LC-ωPBE-D3(BJ)/SMD//B3LYP-D4 predicts that the splitting of the Si–Si linkage in Si(SiH₃)₂(OH)-SiH₃ (a molecular model of silicon) by the combined action of two HF in water (3 additional explicit water molecules, 1 M preassociated etchant, alternative associative pathway, not the lowest path found) (remark: this method missed its lab check) has an effective activation Gibbs energy at 25 °C (maximum rise above the lowest preceding minimum, reactants included) of 127.5 kJ/mol. PBEsol predicts that the band of the umbrella of CH3 bonded to N (2 modes per cell) at the reacting site after the step O-H* + O-Hf(NEtMe)3* → (O)2Hf(NEtMe)2* + HNEtMe (earlier: Hf(NEtMe)4 binds at O-H and loses NEtMe as HNEtMe) on SiO₂ (amorphous, surface OH: 4.1 nm⁻²) (slab model with a cell area of 1.5 nm²) (remark: such values missed their lab check in r2SCAN+rVV10; one small patch, and a learned potential made the glass; the product may have lower forms) has an intensity-weighted band centre (harmonic) of 1382 cm-1. harmonic transition-state theory on rev-vdW-DF2 predicts that the bond-breaking step H₂O* → OH* + H* on oxygen-precovered ruthenium (10-15), 8.9 O nm⁻² (periodic surface cell of 1.35 square nanometres) (remark: this method missed its lab check on clean surfaces' barriers; the layer rearranges into a higher form than its reference, and a lower one may exist; the search may have missed a lower arrangement of the layer) has a decadic logarithm of the forward rate coefficient in s⁻¹ at 200 °C of -0.2, a decadic logarithm of the forward rate coefficient in s⁻¹ at 300 °C of 2.2, a decadic logarithm of the forward rate coefficient in s⁻¹ at 400 °C of 3.9, a log₁₀(k_−1/s⁻¹), reverse step, per site with θ = 1 for each reacting adsorbate, T = 300 °C of 5.4 and a log10 γ (reaction probability per gas-phase collision with the surface, no blocking by the layer, 300 °C) of -6.3. RPBE//rev-vdW-DF2 gives the reaction cyclo[C(CH3)CHC(CH3)OSiO]* → SiOC(CH3)(CHC(CH3)(O))* on Rh(111) (remark: not checked against measurements) a ΔE of reaction with adsorbates at infinite separation of 1.00 eV. HSE06 on r2SCAN geometries predicts that an O atom (bonded to 1 In and 2 Ga; 3.29 Å from the defect) at an O vacancy holding one H (charge +1; as H on metal; the missing O was bonded to 2 In and 1 Ga; nearest metals Ga at 1.9 Å, In at 2.0 Å, In at 2.4 Å, Ga at 3.3 Å and Zn at 3.4 Å) in amorphous InGaZnO₄ quenched at 3 K/ps (remark: such values missed their lab check; a learned potential made the glass) has a NQCC C_Q for ¹⁷O of 6.22 MHz. rev-vdW-DF2 gives the reaction iPr-amd* → CH3CH(CH2)NC(CH3)NCH(CH3)CH3* + H* on Al/Ni-terminated NiAl(110) (iPr-amd: N,N'-diisopropylacetamidinate) (remark: not checked against measurements) a ΔE of reaction with adsorbates at infinite separation of 0.41 eV. r²SCAN predicts that the Al-terminated θ-CuAl2(110) / 4 atomic planes of bcc Mo(110) / Al-terminated θ-CuAl2(110) junction (films in order from the bottom, supercell of 5/15/5 surface cells, strained ≤ 3.6% to match, close-packed rows of each film at 2° then 2° to those of the film below) (remark: this method missed its lab check; an idealized interface) has a Wad of the Mo/upper CuAl₂ interface of 3.12 J/m2. LAK on r2SCAN geometries predicts that a Zn atom (bonded to 4 O; to 5 O without the defect; 3.89 Å from the defect) at an O vacancy holding two H (charge 0; as two H on metals; the missing O was bonded to 1 In and 3 Zn; nearest metals Zn at 1.9 Å, Zn at 2.1 Å, Zn at 2.3 Å, In at 2.6 Å and Zn at 3.1 Å) in amorphous 1:1:4 indium-gallium-zinc oxide (remark: such values missed their lab check; a learned potential made the glass) has a C_Q(⁶⁷Zn) of -13.9 MHz. HSE06 ΔSCF on r2SCAN geometries predicts that carbon substituting for arsenic (CAs) in zinc-blende aluminium arsenide (charge -1, atom: As with 4 Al at 2.45 to 2.53 Å, 3.9 Å from the defect) (remark: such values missed their lab check) has an As 3d core-electron binding energy shift (ΔCEBE) relative to the pristine lattice of -0.36 eV. PBEsol on HSE06 geometries predicts that an interstitial gold atom (Auᵢ) in beta-trisilicon tetranitride (charge -2, spin 1/2, about Cs symmetry, nucleus: Si with 4 N at 1.69 to 1.75 Å, 3.17 Å from the atom with the most spin, mean of 2 alike) (remark: this charge is never the stable one) has a ∫(ρ↑ − ρ↓) dV over the atom's Voronoi cell of 0.015 electrons. DD-r2SCAN gives Al on Hf's site in monoclinic HfO2 in P21/c (net spin 2 μB at charge +1 and 1 μB at charge 0) (remark: the same atoms are lower as another defect; the host also self-traps holes; such values missed their lab check) an optical ionization energy (vertical) for hole detrapping from charge +1 of 2.27 eV. ωB97M-V/SMD//B3LYP-D4 with no outer waters predicts that [In(NH₂OH)₂(H₂O)₄]³⁺ dissolved in water (octahedral, singlet, ligand bound by 2 O on N, protonated at amine N ×2; ligand, in any protonation state: hydroxylamine) has a lowest Wiberg bond order from In to the ligand's O on N of 0.41, a highest Wiberg bond order from In to the ligand's O on N of 0.45, a lowest In–OH2 Wiberg bond index of 0.28 and an In–H₂O Wiberg bond order (highest value) of 0.32. scalar-relativistic MP2 predicts that an isolated neutral K–Se atom pair (lowest state found, referenced to the free atoms) (remark: not checked against measurements) has an interatomic potential energy U(r) at r = 1.5 Å of 16.44 eV, an interatomic potential energy U(r) at r = 1.6 Å of 11.48 eV, an interatomic potential energy U(r) at r = 1.8 Å of 4.861 eV, an interatomic potential energy U(r) at r = 2 Å of 1.273 eV, an interatomic potential energy U(r) at r = 2.2 Å of -0.645 eV and an interatomic potential energy U(r) at r = 2.4 Å of -1.594 eV. r2SCAN + T-matrix and Boltzmann transport predicts that cobalt substituting for aluminum (CoAl) in wurtzite aluminium nitride (charge state 0, 4 unpaired spins, isotropic average) (remark: this method missed its lab check; leaves out scattering by the defect's spin or reorientation) has a threshold defect concentration (10% decrease in lattice thermal conductivity κ_lat, 300 K) of 5.9e+18 cm^-3 and a threshold defect concentration (50% decrease in lattice thermal conductivity κ_lat, 300 K) of 1e+20 cm^-3. PBEsol gives Mg at the bcc Mo Σ13 (510)[001] symmetric tilt boundary (Γ = 1/0.76 atoms/nm²) (remark: only its sign in r2SCAN was checked against measurements) a Rice-Wang strengthening energy per solute atom (positive = strengthening, negative = embrittling), solute in its most stable site on either fracture surface of -1.54 eV. r2SCAN+rVV10 predicts that Ruddlesden-Popper Sr3Ti2O7 with 2 La for Sr and 2 Na for Sr in 2 formula units (lowest arrangement found, stress-free, space group Cc, the ideal Ruddlesden-Popper cell's axes a ≤ b) (remark: this method missed its lab check; the cell is polar, so this may be a frozen ferroelectric's response) has an a-axis soft-mode frequency of 118 cm-1, a soft-mode frequency along the b axis of 118 cm-1, a soft-mode frequency ωs in the c direction of 182 cm-1, a soft-mode fraction of the ionic dielectric constant along a of 0.14, a proportion of the ionic dielectric response along b arising from the soft phonon of 0.14 and a ratio of the soft-mode dielectric strength to the ionic permittivity along c of 0.14. r2SCAN with HSE06 band edges gives tantalum substituting for indium (TaIn) in cubic diindium trioxide (Wyckoff 24d, CN = 6 (O), d_avg = 2.19 Å, optimal growth conditions for incorporation, μ_Ta = μ_Ta(element) + (-3.48 eV), μ_In = μ_In(element) + (-0.02 eV)) (remark: not checked against measurements) a defect formation energy ΔHD,q (q = +2, EF = EV) of -5.49 eV and an energy of defect formation with the Fermi level at the gap centre of -2.89 eV. ωB97X-D3(BJ) predicts that gaseous Ga(O)H⁺ (doublet, cation of: hydridooxogallium) has an ω_harm (mode 1 of 4, numbered by increasing wavenumber) of 467 cm-1, an ω_harm (mode 2 of 4, numbered by increasing wavenumber) of 486 cm-1, an ω_harm (mode 3 of 4, numbered by increasing wavenumber) of 770 cm-1 and an ω_harm (mode 4 of 4, numbered by increasing wavenumber) of 2194 cm-1. r2SCAN+rVV10 gives the band of the antisymmetric Si-H stretch of SiH3 bonded to Si (one mode per cell) at the reacting site after the step Si2H6(g) → Si2H5* + H* (at two bonded surface atoms (bare Si and bare Si)) on otherwise H-covered Si(110) (1.3 nm² cell) (remark: not checked against measurements; this method's intensities are noisy on Si and Ge, and weak ones by twofold or more; the product may have lower forms) an infrared intensity per cell for polarization perpendicular to the surface of 2.1 km/mol. HSE06 predicts that O interstitial in 4:1:1 (In:Ga:Zn) amorphous In-Ga-Zn oxide (site with a peroxo group for q = 0, binding Zn (2.04 Å) and two In (2.20, 2.46 Å) through one O, and two In (2.10, 2.35 Å) through the other) (remark: a learned potential made the glass; not checked against measurements, and a related check on crystals missed; a single hole may be bound too weakly; one site in one model) has a transition level ε(0/1-) measured down from the CBM of 0.29 eV, a transition level ε(1-/2-) measured down from the CBM of 1.20 eV, a transition level ε(0/1-) measured from the VBM of 1.83 eV and a transition level ε(1-/2-) measured from the VBM of 0.91 eV. r2SCAN + T-matrix and Boltzmann transport predicts that an interstitial copper atom (Cuᵢ) in 3C-carborundum in F-43m (charge state +1, free-carrier scattering neglected, defect concentration 1 × 10²⁰ cm⁻³) (remark: this method missed its lab check on dopants that give free carriers; the defect's scattering is probably a little low; may not be converged in the phonon mesh) has a phonon thermal conductivity kph at room temperature for a Casimir length of 20 nm of 30.5 W m-1 K-1, a phonon thermal conductivity kph at room temperature for a Casimir length of 100 nm of 67.7 W m-1 K-1 and a phonon thermal conductivity kph at room temperature for a Casimir length of 1000 nm of 111 W m-1 K-1. r²SCAN gives t-Hf₀.₅Zr₀.₅O₂:Ba (P42/nmc) with 3.12% Ba on the cation sublattice and 1.56% charge-compensating V_O on the O sublattice (-2% biaxial strain relative to the polar phase's (001) plane, lowest-energy orientation for this phase, one Zr₁₆Hf₁₅BaO₆₃ SQS cell) (remark: not checked against measurements; the tetragonal cell is distorted, and is tetragonal only on average) a calculated Eg (counting any defect levels) of 4.33 eV. r2SCAN+rVV10 predicts that the reaction La-O + HF → La-F + H-O of one molecule with one La-O bond in amorphous-phase La₂Si₂O₇ (at one 2.51 Å bond picked as typical, with the attacked La bonded to 7 O, and the leaving O to 1 Si and 2 La at angles of 97° and 136° to the bond, in the product) (remark: a learned potential made the glass; other bonds change too; the molecule falls apart with no barrier) has a Bader charge on the attacked La atom of 2.23 e, a net Bader charge on the departing O of -1.52 e, a net Bader charge on the reacting molecule's F of -0.79 e and a Bader charge q(H) of the transferred atom of 0.69 e. rev-vdW-DF2 gives SiClF* → SiF* + Cl* on the Si-terminated (10-11) surface of hexagonal MoSi₂ (remark: the surface itself rearranges) a silicon-chlorine distance in the activated complex (bond being broken) of 2.83 Å, a ν_imag of the transition state (magnitude, slab frozen) of 63 cm-1, a net adsorbate charge at the transition state from Bader analysis of -0.57 e and a zero-point energy correction to the forward activation energy of -0.02 eV. r2SCAN on r2SCAN+rVV10 geometries predicts that the reaction Si-O + NH3 → Si-NH2 + H-O of one molecule with one Si-O bond in porous organosilicate glass (SiCOH) with two methyl groups to three Si (modelled as Si27C18O45H54) (at one 1.63 Å bond picked as typical, with the attacked Si bonded to 4 O, and the leaving O to 2 Si at an angle of 137° to the bond) (remark: not checked against measurements; the glass is a bond-switching model) has a relative energy ΔE of the reactant complex (free gas + empty glass = 0) of 0.37 eV. r2SCAN+rVV10 gives a free-standing (110) film of 7 cation layers cut from zinc blende (F-43m) GaN (indexing cell: 4.5 × 4.5 × 4.5 Å, adsorbates: none) (remark: not checked against measurements) an interlayer spacing between cation layers 1 and 2 (numbered from the surface, averaged over both faces) of 1.341 Å, an interlayer spacing between cation layers 2 and 3 (numbered from the surface, averaged over both faces) of 1.650 Å and an interlayer spacing between cation layers 3 and 4 (numbered from the surface, averaged over both faces) of 1.577 Å. HSE06 gives O interstitial in 3:2:1 (In:Ga:Zn) amorphous In-Ga-Zn oxide (at a site where it rests at charge 0 as a peroxide ion, with O bonded to In at 2.13 Å, and O bonded to In at 2.26 Å, In at 2.36 Å, In at 2.37 Å, Fermi level at the conduction band minimum, against ½O2) (remark: a learned potential made the glass; not checked against measurements, and a related check on crystals missed; one site in one model) an E_f (q = 0) of 0.55 eV and an E_f (q = -2) of -0.65 eV. rev-vdW-DF2 predicts that SiI₄(ads) on NbSi₂(10-12) with Si termination (remark: some starts fell apart, so it may be short-lived) has a minimum adsorbate–surface I–Nb distance of 2.99 Å and a longest I-Si bond length in the adsorbate of 2.59 Å. ωB97M-V//ωB97X-D3(BJ) predicts that the polar dissociation of an isolated Co(CO)(NO)(PH₃) molecule to Co(CO)(PH₃)⁺ and NO⁻ by electron impact (remark: not checked against measurements; unsure, as CCSD(T) disagrees; spin-contaminated) has a thermodynamic threshold energy at 0 K of 7.44 eV. r2SCAN+rVV10 predicts that MnCp2 adsorbed on hydroxylated α-Al2O3(0001), with 15.3 bridging OH per nm² (intact molecule, surface coverage 0.73 nm^-2) (remark: not checked against measurements) has an adsorption energy, defined as E(adsorbate/surface) − E(surface) − E(free adsorbate) of -0.74 eV. HISS predicts that F on O's site in amorphous In-Zn oxide (In:Zn = 1:1) (at an O site originally bonded to Zn at 1.92 Å, Zn at 1.96 Å, Zn at 2.04 Å, In at 2.21 Å, Fermi level at the conduction band minimum, against ½F2 and ½O2) (remark: a learned potential made the glass; not checked against measurements; one site in one model; includes a lasting rearrangement of the glass) has an E_f (q = +1) of -1.51 eV. r²SCAN predicts that an O atom (bonded to 3 In at 2.10 to 2.19 Å) in amorphous In-Ga-Zn oxide (In:Ga:Zn = 5:1:3) (defect-free, quenched sample 2) (remark: such values missed their lab check; a learned potential made the glass) has a NQCC C_Q for ¹⁷O of 3.04 MHz and an electric-field-gradient (EFG) asymmetry η of 0.77.